Simulation summary

## HfIn₂F₆ in P3̄m1, No. 164
HSE06 results
calculated band gap: 3.9 eV

## Na3Ag5F8 in R-3m
r²SCAN results
electron density of states mass: 0.51 m_e
effective density of conduction states at 300 K: 9.2e+18 per cm³
distance to the next conduction band: 4.22 eV
hole mass: 1.5 m_e
hole density of states mass: 8.1 m_e
effective density of valence states at 300 K: 5.8e+20 per cm³

## Cu₃Mg₄ in P6/mmm, No. 191
r²SCAN results
reflectance (450 nm): 77 %
reflectance (550 nm): 86 %
reflectance (633 nm): 87 %
reflectance (650 nm): 87 %

## Sn₂InMg₅ in Immm, No. 71
r²SCAN results
remark: elastically unstable
density: 4.14 g/cm³

## Sn₆Pt₅Mg₄ in R3m, No. 160
r²SCAN results
wavelength (dip in reflectance): 420 nm
reflectance (dip in reflectance): 32 %

## AgLi₂Br₂Cl in Cmc2₁, No. 36
r2SCAN+rVV10 results
mean Bader charge (Li): 0.90 e
mean Bader charge (Ag): 0.53 e
mean Bader charge (Br): -0.78 e
mean Bader charge (Cl): -0.76 e

## Fe₇Ge₃ in C2/m, No. 12
r²SCAN results
resistivity times mean free path along worst axis: 13.5 ×10⁻¹⁶ Ω m²
spin polarisation of current: 63 %

## Cu₁₀HfY in Pmmm, No. 47
r²SCAN results
nearest neighbours (Cu–Cu): 2.40 Å
nearest neighbours (Hf–Cu): 2.76 Å
nearest neighbours (Y–Cu): 2.86 Å

## UPb₃Na₂Te₆ in C2/m, No. 12
r2SCAN+rVV10 results
electron effective mass: 9.00 electron masses

## IrSbSe4 in C2/m
r2SCAN+rVV10 results
mean Bader charge (Ir): 0.30 e
mean Bader charge (Sb): 1.18 e
mean Bader charge (Se): -0.37 e

## Yb₂C₃ in I4̄3d, No. 220
r²SCAN results
states at Fermi level with spin-orbit coupling: 0.76 per eV per atom

## HfSc₂K₂Se₆ in C2/m, No. 12
r2SCAN+rVV10 results
formation energy: -1.8 eV per atom

## PdNiFe₂N in P4/mmm, No. 123
r²SCAN results
field gradient Vzz (Fe): -7.04 ×10²¹ V/m²
field gradient's asymmetry (Fe): 0.80
field gradient Vzz (Ni): 1.82 ×10²¹ V/m²
field gradient's asymmetry (Ni): 0.00
quadrupole coupling size (Ni): 7.14 MHz
highest NQR line (Ni): 3.57 MHz

## MnFr₂H₅ in I4mm, No. 107
r²SCAN results
electron mass (in the ab plane): 1.5 m_e
electron mass (along c): 4.1 m_e

## Y2Ag2Te3S in Cm
r2SCAN+rVV10 results
energy above hull: 49 meV/atom
cohesive energy: 4.39 eV/atom
density: 6.17 g/cm³
formation energy with spin-orbit coupling: -1.182 eV/atom

## Sc2Mg2AuHgZn2 in P-4m2
r²SCAN results
electrons per atom (filled shells, Sc 3d): 2.4
band centre from the Fermi level (filled shells, Sc 3d): -1.82 eV
electrons per atom (filled shells, Au 5d): 9.7
band centre from the Fermi level (filled shells, Au 5d): -5.17 eV
electrons per atom (filled shells, Hg 5d): 9.9
band centre from the Fermi level (filled shells, Hg 5d): -8.09 eV

## SnBi₂Te₄ in R3̄m, No. 166
r2SCAN+rVV10 results
electrons per atom (filled shells, Bi 6s): 2.0
band centre from the valence band top (filled shells, Bi 6s): -11.00 eV
electrons per atom (filled shells, Bi 6p): 2.6
electrons per atom (filled shells, Sn 5s): 1.9
band centre from the valence band top (filled shells, Sn 5s): -6.00 eV
electrons per atom (filled shells, Sn 5p): 1.9

## Ga₄Pd₈La in I4/mmm, No. 139
r²SCAN results
mean Bader charge (La): 1.64 e
mean Bader charge (Pd): -0.43 e
mean Bader charge (Ga): 0.45 e

## C16H12N8Zn in C2/c
HSE06 results
calculated least direct gap: 4.85 eV
calculated band gap with spin-orbit coupling: 4.85 eV

## AgLaPF in P4/nmm, No. 129
r²SCAN results
electron effective mass: 0.14 electron masses

## PuCdKTe₃ in Cmcm, No. 63
r2SCAN+rVV10 shifted to the HSE06 gap results
refractive index at long wavelengths: 2.50
electronic permittivity: 6.24
refractive index at 589 nm: 2.85
birefringence at long wavelengths: 0.162
birefringence at 589 nm: 0.416
onset of direct absorption at 1 per μm: 2.13 eV

## AlAu₃Sr₂ in Pmm2, No. 25
r²SCAN results
mean Bader charge (Sr): 1.43 e
mean Bader charge (Au): -1.32 e
mean Bader charge (Al): 1.11 e

## GaCuNb in P2₁/m, No. 11
r²SCAN results
states at the Fermi level: 0.40 per eV per atom

## La2Pd3Al in P63/mmc
r²SCAN results
width of hyperbolic range: 0.00 eV
mean interband ε2 from 800 to 2500 nm: 46